| Crystal | Symmetry | System | Functional | Remark | Result |
|---|---|---|---|---|---|
| AlIn₂Sb₃ | Imm2, orthorhombic | under uniaxial strain of +1% in the [100] direction | CHGNet 0.3.0 (machine-learned potential) | doubtful: it relaxed to a cell whose proportions differ from the given one's by over 8% | strain energy per atom 0.212 meV per atom; uniaxial stress (tension positive) 0.283 GPa |
| C₄HfPTa₄ | I4/mmm, tetragonal | - | MACE-MPA-0 (machine-learned potential) | - | ΔEf -0.6 eV atom⁻¹ |
| Au₂HgS₃SeSi | Cm, monoclinic | - | r²SCAN | without LO-TO splitting | highest Γ-point phonon frequency 505 cm^-1 |
| ordered Sn₀.₁₂₅Si₀.₈₇₅ | R3̄m, rhombohedral | - | WC | - | ΔEf 0.1 eV atom⁻¹ |
| Cd₃GeO₄ | P1, triclinic | - | r²SCAN | - | me* 0.33 m₀ |
| Co₂MnNi₄Pd | Pmmm, orthorhombic | - | r²SCAN | - | mean density of states in a window of roughly ±0.2 eV centred on EF 0.947 states/eV per atom; spin polarization near the Fermi level -71.63 %; maximum spin magnetic moment on a single atom 3.467 μB |
| OTi₆ | P3̄1c, trigonal | under biaxial strain of +2% in the (0001) plane, other dimensions fixed | GFN1-xTB (tight binding) | - | strain energy per atom 16.81 meV per atom; average in-plane normal stress (+ tensile, − compressive) 6.595 GPa |
| BiCaPSr₂ | P4/mmm, tetragonal | - | M06-SX | - | calculated band gap Eg 0.2 eV |
| Ge₈H₂₄N₆NiO₄ | P1̄, triclinic | - | LDA+U | - | maximum spin magnetic moment on a single atom 1.707 μB |
| nickel(III) chloride | R3̄, rhombohedral | - | vdW-DF2 | - | magnetization M 0.2 μB per atom |
| As₃B₄N | P4̄3m, cubic | - | SCAN+rVV10 | - | average volume per atom 11 A^3/atom |
| rubidium hexafluorotantalate(V) | R3̄m, rhombohedral | - | r²SCAN | - | calculated band gap Eg 6.9 eV |